First-principles data

| Crystal | Space group | System | Functional | Result |
|---|---|---|---|---|
| Zr3Mn2Au | #123 | - | AM05 | DOS within ~0.4 eV of EF 0.937 states/eV per atom |
| D019 Fe3Ga | - | platinum atom occupying an iron lattice site (PtFe), dopant: Pt, 5.56% | PBEsol | DOS within ~0.4 eV of EF 0.777 states/eV per atom; spin polarization around the Fermi energy -15.31 %; cell spin magnetic moment 37.48 Bohr magnetons; highest spin moment of any atom 2.314 Bohr magnetons |
| SrHfIr2Al | #119 | neutral iridium monovacancy (VIr), periodic cell with 25 atoms | PBEsol | DOS within ~0.4 eV of EF 0.549 states/eV per atom |
| ZrV2WC2 | #51 | - | r²SCAN+SOC | DOS within ~0.4 eV of EF 0.466 states/eV per atom |
| ordered ZrPdAgIn0.5Al0.5 | #115 | neutral silver monovacancy (VAg), periodic cell with 32 atoms | r²SCAN+SOC | DOS within ~0.4 eV of EF 0.443 states/eV per atom |
| Sr3TaTi2O9 | #164 | neutral tantalum antisite on the titanium site (TaTi), periodic cell with 45 atoms | PBEsol | DOS within ~0.4 eV of EF 0.196 states/eV per atom |
| Zr4Ti7VMo4 | I4/mmm | middle pair | HISS | DOS within ~0.4 eV of EF 0.973 states/eV per atom |
| LaPdGaN | #129 | neutral lanthanum monovacancy (VLa), periodic cell with 32 atoms | r²SCAN+SOC | DOS within ~0.4 eV of EF 0.296 states/eV per atom |
| NiCo2O4 | I41/amd | - | BEEF-vdW | DOS within ~0.4 eV of EF 0.515 states/eV per atom; spin polarization around the Fermi energy -72.37 %; highest spin moment of any atom 1.326 Bohr magnetons |
| Pd7Au6Sn3 | P4/mmm | neutral Sn vacancy (next to 4 Au and 8 Pd), 32-atom cell | r2SCAN | DOS within ~0.4 eV of EF 0.325 states/eV per atom |
| MoP2 | #36 | chromium atom occupying a molybdenum lattice site (CrMo), site fraction 1/12 | PBEsol | DOS within ~0.4 eV of EF 0.188 states/eV per atom |
| FeCo2PdNi4 | #115 | neutral iron antisite on the palladium site (FePd), periodic cell with 32 atoms | BEEF-vdW | DOS within ~0.4 eV of EF 1.084 states/eV per atom; spin polarization around the Fermi energy -67.55 %; cell spin magnetic moment 38 Bohr magnetons; highest spin moment of any atom 2.779 Bohr magnetons |